DFT results

We ran a mean-field microkinetic model on optB88-vdW//rev-vdW-DF2 (worse than guessing on published processes) on thermal ALD of Mo on Mo(110) from Mo(PhMe)2, then O3 (doses: 10 Pa for 2 s then 100 Pa for 10 s, with 5 s purges) (remark: this model missed its lab check; depends on steps whose barriers are unknown; the model has no sink for the precursor's carbon, so any that stays limits growth; no sign that the precursor is stable; saturation is unsure, as dense layers rebuild the surface) and found that its highest temperature of the ALD window (scanned from 50 to 400 °C) is 400 °C. We ran optB88-vdW//r2SCAN+rVV10 on the reaction TaCl5 → TaCl4* + Cl* at a full inhibitor layer of butanethiol (bound by BuSH → C4H9* + S* + ½ H2; 2.7 per nm²), less one molecule per cell, on clean W(110) (1.48 nm² periodic slab model) (remark: not checked against measurements; an unconfirmed saddle; the inhibitors move aside, over an unknown barrier) and found that its transition-state energy (relative to the separated reactants) is -2.65 eV and its activation barrier (from the adsorbed state) is 0.38 eV. When the reaction benzotriazole → C6H5N3* (with its ring open) on clean Ru(0001) (surface cell area 1.01 nm², p = 10 Pa) is calculated with transition-state theory on optB88-vdW//r2SCAN+rVV10 (remark: r2SCAN+rVV10 missed its lab check on sticking probabilities), the log10 of the net rate per site in s⁻¹, ignoring competing reactions (150 °C) is 4.4, the log10 of the net rate per site in s⁻¹, ignoring competing reactions (250 °C) is 4.3, the log10 of the net rate per site in s⁻¹, ignoring competing reactions (350 °C) is 4.3 and the log10 of the net rate per site in s⁻¹, ignoring competing reactions (450 °C) is 4.3. We ran DD-r2SCAN on substitutional N on the O site in m-hafnia (at the O site with 3 Hf neighbors (average distance 2.08 Å), spin moment 0 μB in the +1 charge state and 1 μB in the 0 charge state) (remark: one charge is never the lowest (negative U); a lower electronic state was found; such values missed their lab check) and found that its vertical emission energy if radiative (electron capture at charge +1) is 0.31 eV.